crystal  case  functional  remark  result
Si(100)-(2×1):Cl with Cl–Si–Si–Cl dimers  surface Si atom (bonded to 3 Si, and to C of the adsorbate; 1.9 Å below the adsorbate-free surface's top heavy atom) beside reacted HfCp2Me2 (split into C11H13ClHf (with Cl from the slab, with no bond to the surface) and CH3 (on Si)), adsorbed at a surface density of 0.85 × 10¹⁴ per cm²  HSE06 ΔSCF on r2SCAN+rVV10 geometries  its lab check passed, but had no case like this; other products may be lower  Si 2p3/2 BE (vs. E_vac of the adsorbate-free surface, one-point calibration to experiment) 105.21 eV; ΔEB(Si 2p3/2) relative to the substrate line 0.14 eV
a-SiO2 (4.1 OH/nm²)  Si atom (in C4H13N2Si; bonded to H and 2 N, and to O of the surface) of the adsorbed product of the step O-H* + SiH(NMe2)3 → O-SiH(NMe2)2* + HNMe2, adsorbed at a surface density of 0.69 × 10¹⁴ per cm²  r2SCAN ΔSCF on r2SCAN+rVV10 geometries  its lab check passed, but had no case like this; one small patch, and a learned potential made the glass; the surface is metastable, as it has a lower form; the product may have lower forms  Si 2p3/2 BE (vs. E_vac of the adsorbate-free surface, one-point calibration to experiment) 107.25 eV; ΔEB(Si 2p3/2) relative to the substrate line -1.61 eV; initial-state contribution to the Si 2p3/2 core-level shift relative to the substrate peak -1.37 eV; Si 2p3/2 final-state shift vs. the substrate line -0.24 eV
clean NiSi(010) (Pnma setting, b the shortest axis)  surface Si atom (bonded to 4 Ni and Si, and to F of the adsorbate; 0.1 Å above the adsorbate-free surface's top heavy atom) beside reacted CH2F2 (split into CH2F (on Si) and F (on Si)), adsorbed at a surface density of 0.89 × 10¹⁴ per cm²  PBEsol ΔSCF on r2SCAN+rVV10 geometries  its lab check passed, but had no case like this; the thin slab distorts; the surface is metastable, as it has a lower form; other products may be lower  Si 2p3/2 BE (vs. EF, one-point calibration to experiment) 100.19 eV; ΔEB(Si 2p3/2) relative to the substrate line 0.42 eV